Calculated properties

| crystal | space group | case | method | result |
|---|---|---|---|---|
| NiPtFe | #156 | - | DFT-PBE | electronic DOS in a window of about ±0.4 eV centered on the Fermi energy 0.912 states/eV per atom; near-EF spin polarization -54.79 %; maximum local spin moment 2.868 Bohr magnetons |
| ordered Hf0.5Zr0.5O2 | #59 | (010) surface, 7.1 Å film | PBE0@PBE | ionization potential (IP) 7.39 eV |
| AlPSe4 | #5 | neutral Al vacancy defect, 36-atom cell | r2SCAN+D3(BJ) | net spin magnetic moment per cell 1 Bohr magnetons; maximum local spin moment 0.236 Bohr magnetons |
| ordered CsI0.75Br0.25 | #221 | - | PET-OMat-S (machine-learned potential) | average volume per atom 58.5 Å3/atom |